Computed values

TiRu7O16 in Immm by DFT (r2SCAN) → bulk modulus K 262 GPa
ScTa2S4 in Imm2 by DFT (r2SCAN) → bulk modulus K 109 GPa
Zr3SiN in Cmcm by r2SCAN+rVV10 → bulk modulus K 173 GPa
K2Zn3Se4 in Ibam by r2SCAN+rVV10 → bulk modulus K 30 GPa
Hf3ZrC2 in R-3m by DFT (r2SCAN) → bulk modulus K 147 GPa
BaRh3Sb2 in C2/m by DFT (r2SCAN) → bulk modulus K 98 GPa
Na32Mn7HfO32 in P1 by r2SCAN+U → bulk modulus K 58 GPa
Ga3Tc(NO2)4(NO3)16 in I-4 by r2SCAN+rVV10 → bulk modulus K 15 GPa
Li3TiV2O6 in C2/m by DFT (r2SCAN) → bulk modulus K 132 GPa
Al8SbAs7 in F-43m by r2SCAN+rVV10 → bulk modulus K 74 GPa
high-temperature La2WO6 by DFT (r2SCAN) → bulk modulus K 129 GPa
CaPt2Zn4 in P42/mnm by DFT (r2SCAN) → bulk modulus K 104 GPa